Calculated properties

an extra molybdenum atom in CH₂-bridged organosilicate glass (SiCOH) with a CH₂ bridge fraction of 0.25 (charge +3, Fermi level at mid-gap, mean over cells' lowest sites) was studied in PBEsol on r2SCAN geometries (remark: not checked against measurements; the glass is a bond-switching model), where its solution energy relative to bulk Mo equals 10.15 eV and its solution energy relative to an isolated Mo atom equals 3.04 eV. The W(Ti) defect in AlN₂Ti in I4₁/amd (an ordered alloy) was studied in RPBE on r2SCAN geometries (remark: not checked against measurements), where its E_sol(W), μ_W = E_bulk(W), μ_Ti = E_bulk(Ti) equals 3.13 eV. One HCl molecule in amorphous SiO2 of low density (at one cell's lowest site, centred 3.27 Å from the nearest atom of the undisturbed glass, closest contact H to O 2.00 Å) was studied in rev-vdW-DF2 on r2SCAN+rVV10 geometries (remark: not checked against measurements; the glass is a bond-switching model), where its gas insertion energy E_ins (w.r.t. the free gas, negative for binding) equals -0.37 eV. The bound B–vacancy pair, with the vacancy on the Sc site, in Al₃Sc in Pm-3m (B next to 4 Al and 1 Sc, including the vacancy's formation, B taken from α-rhombohedral B, removed Sc referred to the pure element) was studied in RPBE on rescaled r2SCAN geometries (remark: not checked against measurements; a site further from the vacancy may bind it more), where its solution energy E_sol excluding zero-point energy equals 3.65 eV. One triplet O2 molecule in amorphous Si₂₈B₂₄N₅₄C₈H₁₀ cell representing SiBCN with 8 at.% H (at one cell's lowest site, centred 3 Å from the nearest atom of the undisturbed glass, closest contact O to H 2.94 Å) was studied in rev-vdW-DF2 on r2SCAN+rVV10 geometries (remark: not checked against measurements; the glass is a bond-switching model; bonds of the glass change; the search can miss sites where the gas takes an electron or reacts; counted from a lower form of the glass), where its gas insertion energy E_ins (w.r.t. the free gas, negative for binding) equals -0.32 eV. Within RPBE on r2SCAN geometries, Mo on Ti's site in TiAl3 in I4/mmm (rich limits set by the pure elements or spontaneous vacancies, ignoring other compounds) (remark: not checked against measurements) is found to have a solution energy of Mo under Ti-rich conditions, relative to bulk Mo of 0.17 eV and a solution energy of Mo under Al-rich conditions, relative to bulk Mo of -1.38 eV. an additional bismuth atom in the amorphous SiO₂ matrix (charge +2, Fermi level at mid-gap, mean over cells' lowest sites) was studied in HSE06 on r2SCAN geometries (remark: not checked against measurements; a learned potential made the glass), where its solution energy relative to an isolated Bi atom equals 1.60 eV. Within r2SCAN+rVV10, one HCl molecule in borophosphosilicate glass with three B and two P to 14 Si (modelled as Si28B6P4O75) (at one cell's lowest site, centred 3.12 Å from the nearest atom of the undisturbed glass, closest contact H to O 1.72 Å) (remark: not checked against measurements; the glass is a bond-switching model; for the intact gas, which may also react with the glass) is found to have a gas insertion energy E_ins (w.r.t. the free gas, negative for binding) of -0.59 eV and a ZPE correction to E_sol of 0.06 eV.